DFT results

compound  symmetry  functional  elastic Debye temperature [K]
LaYAuPd  F-43m, no. 216  DFT-PBEsol  148.8
Pb$_{3}$Zn$_{2}$Se$_{2}$Te$_{3}$  Cm, no. 8  MACE-MPA-0 (machine-learned potential)  110.4
GaSnSb  P-3m1, no. 164  DFT-PBEsol  219.1
Ru2AlP  P4/mmm  DFT-PBEsol  526.3
MgYPt2  Fm-3m  DFT-PBEsol  182.6
HfAlC2  P4/mmm  DFT-PBEsol  543.2
Hf$_{2}$MoAu  Fm-3m, no. 225  DFT-PBEsol  254.0
Cs2SiCl5I  I4mm  DFT-PBEsol  138.3